Calculated properties

formula	symmetry	system	functional	direction-averaged lattice thermal conductivity κ_lat at 300 K from the HSE06 phonon BTE with one element's atomic mass altered [W m⁻¹ K⁻¹]	maximum directional κ_lat at T = 300 K from the phonon BTE with HSE06 force constants and an artificial mass for one element [W m⁻¹ K⁻¹]	smallest eigenvalue of κ_lat (HSE06, phonon BTE, T = 300 K, one element's mass altered) [W m⁻¹ K⁻¹]	lattice thermal conductivity anisotropy ratio κ_max/κ_min at 300 K (BTE, HSE06, one element's mass changed)	average isotopically pure lattice thermal conductivity at 300 K (BTE, HSE06, atomic mass of one element changed) [W m⁻¹ K⁻¹]	mean relative phonon linewidth at 300 K (BTE, HSE06, one element's mass changed) [%]
tetragonal BeZnSi2P4	I-42m, no. 121	temperature: 300, mass of: Zn, mass: 40.0	Boltzmann equation in the hybrid HSE06, with Zn's mass set to 40	63.29	66.45	56.98	1.17	66.02	0.35